{"compound": "Ca2O6SbTa", "space_group": "P4/mmm", "method": "PBE", "enthalpy of formation [eV atom⁻¹]": -2.3}
{"compound": "In2LiMg2Sc3", "space_group": "P-4m2", "method": "MACE-MPA-0 (machine-learned potential)", "enthalpy of formation [eV atom⁻¹]": -0.3}
{"compound": "AgBrClNa", "space_group": "R3m", "method": "PBE", "enthalpy of formation [eV atom⁻¹]": -1.1}
{"compound": "Rb5Cl4I", "space_group": "P4/mmm", "method": "PBE", "enthalpy of formation [eV atom⁻¹]": -1.8}
{"compound": "AlAs5Ga2In2", "space_group": "C2", "method": "MACE-MPA-0 (machine-learned potential)", "enthalpy of formation [eV atom⁻¹]": -0.3}
{"compound": "Ca2RuSnO6", "space_group": "I4/m", "method": "SevenNet-0 (machine-learned potential)", "enthalpy of formation [eV atom⁻¹]": -2.0}
{"compound": "Ge2Te5Y2", "space_group": "P-3m1", "method": "PBEsol", "remark": "doubtful: it includes the strain energy of another functional's geometry", "enthalpy of formation [eV atom⁻¹]": -0.7}
{"compound": "AlGaIn2Sb4", "space_group": "P-42m", "method": "MACE-MPA-0 (machine-learned potential)", "enthalpy of formation [eV atom⁻¹]": -0.1}
{"compound": "BiGa2LaO6", "space_group": "P4/mmm", "method": "PBE", "enthalpy of formation [eV atom⁻¹]": -2.0}
{"compound": "Ba2TiSnO6", "space_group": "Fm-3m", "method": "PBE", "enthalpy of formation [eV atom⁻¹]": -2.6}
{"compound": "As4NI", "space_group": "P3m1", "method": "rev-vdW-DF2", "enthalpy of formation [eV atom⁻¹]": 0.3}
{"compound": "RuW", "space_group": "P-6m2", "method": "SCAN", "enthalpy of formation [eV atom⁻¹]": 0.1}
{"compound": "PtS2Se2V", "space_group": "P2/m", "method": "LDA", "remark": "doubtful: it includes the strain energy of another functional's geometry", "enthalpy of formation [eV atom⁻¹]": -0.5}
{"compound": "Co2H4Zr", "space_group": "I4_1/a", "method": "PBEsol", "remark": "doubtful: it includes the strain energy of another functional's geometry", "enthalpy of formation [eV atom⁻¹]": -0.3}
{"compound": "AlGa2In3P6", "space_group": "Cm", "method": "PBEsol", "enthalpy of formation [eV atom⁻¹]": -0.3}
{"compound": "YCuOTe", "space_group": "P3m1", "method": "MACE-MPA-0 (machine-learned potential)", "enthalpy of formation [eV atom⁻¹]": -1.6}
{"compound": "CuAlO2", "space_group": "P4/mmm", "method": "MACE-MPA-0 (machine-learned potential)", "remark": "doubtful: it includes the strain energy of another functional's geometry", "enthalpy of formation [eV atom⁻¹]": -1.4}
{"compound": "GaInAsSb", "space_group": "P3m1", "method": "PBE+D3", "enthalpy of formation [eV atom⁻¹]": -0.2}
{"compound": "Ba2OI2", "space_group": "Ibam", "method": "LDA", "enthalpy of formation [eV atom⁻¹]": -2.6}
{"compound": "WC-type NNb", "method": "PBE", "remark": "doubtful: it includes the strain energy of another functional's geometry", "enthalpy of formation [eV atom⁻¹]": -1.2, "measured": "NNb (hexagonal): formation enthalpy -56.8 kcal/mol"}
{"compound": "HgSnTe4Ti", "space_group": "R3m", "method": "vdW-DF-C09", "remark": "doubtful: it includes the strain energy of another functional's geometry", "enthalpy of formation [eV atom⁻¹]": -0.3}
{"compound": "NbReS8W2", "space_group": "P3m1", "method": "PBEsol", "remark": "doubtful: it includes the strain energy of another functional's geometry", "enthalpy of formation [eV atom⁻¹]": -0.9}
{"compound": "CoNi2Ru", "space_group": "C2/m", "method": "PET-OMat-S (machine-learned potential)", "enthalpy of formation [eV atom⁻¹]": 0.1}
{"compound": "Hg4Se3Sn2Te3", "space_group": "Cm", "method": "PBE", "enthalpy of formation [eV atom⁻¹]": -0.3}
{"compound": "CdSeTeZn", "space_group": "R3m", "method": "PBE", "enthalpy of formation [eV atom⁻¹]": -0.5}
{"compound": "TiW", "space_group": "Pm-3m", "method": "revPBE", "remark": "doubtful: it includes the strain energy of another functional's geometry", "enthalpy of formation [eV atom⁻¹]": 0.1}
{"compound": "AuCuO2", "space_group": "R-3m", "method": "LAK", "remark": "doubtful: it includes the strain energy of another functional's geometry", "enthalpy of formation [eV atom⁻¹]": -0.2}
{"compound": "CdMg2Te4Zn", "space_group": "Cm", "method": "PBEsol", "remark": "doubtful: it includes the strain energy of another functional's geometry", "enthalpy of formation [eV atom⁻¹]": -0.6}
{"compound": "AgNaSn", "space_group": "P6_3/mmc", "method": "TPSS", "remark": "doubtful: it includes the strain energy of another functional's geometry", "enthalpy of formation [eV atom⁻¹]": -0.1}
{"compound": "Ba2NbScSe6", "space_group": "Fm-3m", "method": "PBE", "enthalpy of formation [eV atom⁻¹]": -1.6}
{"compound": "Sn2Ge3", "space_group": "Cm", "method": "LDA", "remark": "doubtful: it includes the strain energy of another functional's geometry", "enthalpy of formation [eV atom⁻¹]": 0.0}
{"compound": "Al3As3Ca2", "space_group": "P4mm", "method": "PBEsol", "enthalpy of formation [eV atom⁻¹]": -0.5}